Ru (0001), bare, tricarbonyl(1,3-cyclohexadiene)ruthenium adsorbed on a full inhibitor layer of 3-hexyne (bound by hexyne → C6H9* + ½ H2; 3.2 per nm²), less one molecule per cell,, in-plane cell area 1.57 nm² / r2SCAN+rVV10 (remark: it binds more strongly between the inhibitors) / shortest H(molecule)–H(inhibitor) distance 2.01 Å / Ru height of the precursor above the pristine layer's top heavy atom 2.7 Å / Bader net charge of the adsorbate -0.01 e